Q: What does HSE06@PBE give for the (1 0 0) surface of Cd2SeTe (space group Pmn21) (4.5 Å thick film)?
A: The calculated band gap is 2.66 eV.

Task: estimate the Stillinger-Weber (force field) result for Hg4Zn4SeSTe6 (space group P1).
Answer: transverse speed of sound in a polycrystal 1.673 km/s and elastic Debye temperature 181.8 K

Task: estimate the r²SCAN+D3(BJ) result for Hg3Zn5S8 (space group Pm).
Answer: calculated widest gap near the Fermi level 1.198 eV and calculated gap between filled and empty levels 1.198 eV

Task: estimate the DFT (r2SCAN) result for the (1 1 0) surface of Ti2V2Ir (space group I4/mmm) (8.6 Å thick film).
Answer: surface energy 2.39 J/m2

Task: estimate the DFT (PBEsol) result for Cs4CdFeF8 (space group Cmmm) (remark: doubtful).
Answer: mean electron mass 0.57 m_e

Q: What does DFT (PBEsol) give for the point defect V_{Pd}× (next to 4 Au and 8 Pd) in PtPd6Au (space group P4/mmm) (32-atom supercell)?
A: The density of states within about 0.4 eV of the Fermi level is 1.505 states/eV per atom.

Task: estimate the vdW-DF2 result for a neutral Ir vacancy (next to 11 Ir and 1 Pt) in Ir8Pt (space group I4/mmm) (27-atom cell, Ir-rich) (remark: doubtful: it includes the strain energy of another functional's geometry).
Answer: defect formation energy 0.00 eV

Q: What does DFT (PBEsol) give for a neutral H interstitial in KICl2 (space group R-3m) (28-atom cell, from the pure elements)?
A: The defect formation energy is 0.37 eV.

Q: What does HSE12 give for a film, in (110) orientation, of Fr2Se (approximately 15 Å thick, with Rb on the outermost Fr sites)?
A: The calculated smallest direct gap is 2.370 eV.

Task: estimate the DFT (r2SCAN) result for AgZnInSe3 (space group Cm).
Answer: calculated widest gap near the Fermi level 0.376 eV and calculated gap between filled and empty levels 0.376 eV

Task: estimate the vdW-DF3-opt2 result for the point defect Ge_{Ti}× (site 3 of 3) in Ti3GeO8 (space group P2) (24-atom supercell).
Answer: calculated widest gap near the Fermi level 2.199 eV and calculated gap between filled and empty levels 2.199 eV

Q: What does r²SCAN+rVV10 give for the point defect S_{Se} (site 1 of 2) in Pd3NiSe6 (space group R3) (1 in every 24 substituted)?
A: The substitution energy is -0.05 eV.